Computed values

- BaZn₂Sn₂ in P4/nmm: r2SCAN, for the best-conducting or the mean polarisation lowest plasmon energy for the most conductive or the average polarisation 11.46 eV
- K₄Sr₂As₂O in I4/mmm: r2SCAN+rVV10 lowest optical phonon frequency at Γ 70 cm^-1, ω_max(Γ) with LO–TO splitting 397 cm^-1, mean polar phonon frequency 105 cm^-1
- Nd₂CBr₂ in P3̄m1: r2SCAN+rVV10 mean atomic volume 26.4 Å³/atom
- Li₃IrPd₂ in P6̄m2: r²SCAN r2SCAN square-wire resistivity ρ (w = 8 nm, T = 300 K) 8.9 μΩ cm